1. ordered BaHf<sub>0.5</sub>Ti<sub>0.5</sub>O<sub>3</sub> (No. 123): DFT (PBEsol) (remark: doubtful: the cells may differ in a second way, such as a distortion that only some of them made, so their differences needn't come from the stated change) calculated E<sub>gap</sub> 2.24 eV [expt.: BaHf0.5Ti0.5O3 (alloy, amorphous): optical gap = 4.6 eV (film, spectroscopic ellipsometry)]
2. MgPb<sub>2</sub>S<sub>2</sub>Se (No. 156): DFT (PBEsol) calculated E<sub>gap</sub> 0.88 eV
3. Sn3GeSe4, sheet: r2SCAN+rVV10 calculated E<sub>gap</sub> 1.22 eV
4. beta-tridymite silica: HSE06@PBE calculated E<sub>gap</sub> 7.19 eV [expt.: SiO2 (quartz, P3121): band gap = 9.0 eV (approximate)]
5. AuI (gold(I) iodide), 2D form: HSE06 hybrid DFT calculated E<sub>gap</sub> 3.13 eV
6. ordered W<sub>0.5</sub>Mo<sub>0.5</sub>S<sub>2</sub>, 2D form: DFT (PBE) calculated E<sub>gap</sub> 1.70 eV
7. ordered Cd<sub>0.5</sub>Mg<sub>0.375</sub>Zn<sub>0.125</sub>Te (No. 119), P = 1 GPa: HSE06@PBE calculated E<sub>gap</sub> 2.11 eV
8. ordered Hf<sub>0.5</sub>Ti<sub>0.5</sub>O<sub>2</sub> (No. 115), using the HfZrO<sub>4</sub> cell parameters: DFT (PBEsol) calculated E<sub>gap</sub> 2.00 eV [expt.: Hf0.5Ti0.5O2 (orthorhombic, Pbcn): optical gap = 3.42 eV (film, annealed, indirect allowed transition, XPS Hf:Ti 0.38:0.62, optical absorption)]
9. thortveitite-type Cd2As2O7 (C2/m): HSE06@PBE calculated E<sub>gap</sub> 3.51 eV
10. orthorhombic barium iodide, +2.25% [100] uniaxial strain, lateral dimensions fixed: DFT (PBE) calculated E<sub>gap</sub> 3.51 eV
11. Ca<sub>2</sub>PCl (No. 156): GLLB-SC calculated E<sub>gap</sub> 3.81 eV
12. ordered In<sub>1.5</sub>Al<sub>0.5</sub>O<sub>3</sub> (No. 8), P = 4 GPa: HSE06@PBE calculated E<sub>gap</sub> 3.12 eV